Computed values

Q: What does PET-OMAD-S (machine-learned potential) give for Ir3Ru (Imm2)?
A: The E_f is 0.02 eV atom⁻¹.

Task: estimate the DFT (r2SCAN) result for the (110) surface of LiGaSe2 (I-42d) (8.3 Å film).
Answer: electron affinity χ 3.45 eV

Task: estimate the DFT (PBEsol) result for the (10-10) surface of Ti2AlC MAX phase (P63/mmc) (10.6 Å film) (remark: doubtful: it includes the strain energy of another functional's geometry).
Answer: surface energy 2.96 J/m2

Task: estimate the DFT (PBEsol) result for lead on the aluminum site in ScGaAl2N4 (P-42m) (1 of 8 replaced).
Answer: unit-cell parameter a 4.575 Å, c 4.612 Å, ⟨d⟩ from the doped site to its 4 NNs 2.295 Å and change in average atomic volume 3.945 %

Task: estimate the DFT (r2SCAN) result for a neutral Al vacancy in BaAlGe (P-6m2) (24-atom cell).
Answer: density of electronic states g(E) within roughly 0.4 eV on either side of the Fermi level 0.491 states/eV per atom

Task: estimate the DFT (PBE) result for the (101) surface plane of KFe2As2 (I4/mmm) (film 7.1 angstroms in thickness).
Answer: total magnetic moment per atom 0.66 μB per atom

Q: What does PW91 give for the (110) surface plane of ordered NiGe0.5Si0.5 (Pmm2) (film 11.4 angstroms in thickness)?
A: The density of electronic states g(E) within roughly 0.2 eV on either side of the Fermi level is 0.256 states/eV per atom.

Q: What does DFT (PBEsol) give for the (10-10) surface of Mn3FeTe4 (P-3m1) (3.5 Å film)?
A: The vacuum work function is 4.48 eV.

Q: What does PBE+D3 give for the (010) surface plane of Ge7C (Cm) (film 9.5 angstroms in thickness)?
A: The vacuum work function is 4.50 eV.

Task: estimate the DFT (PBE) result for germanium on the silicon site in Ir2ZnSi2 (P-3m1) (8.33% Ge doping).
Answer: density of electronic states g(E) within roughly 0.4 eV on either side of the Fermi level 0.309 states/eV per atom

Q: What does DFT (LDA) give for the (0001) surface of rhombohedral Sb (R-3m) (14.7 Å film)?
A: The vacuum work function is 4.50 eV.
Measurements on Sb (rhombohedral, R-3m) find a work function of 4.55 eV.

Q: What does DFT (PBE) give for indium on the lead site in A15 Nb3Pb (25% In doping)?
A: The unit-cell parameter a is 5.356 Å, the ⟨d⟩ from the doped site to its 12 NNs is 2.966 Å and the change in average atomic volume is -0.639 %.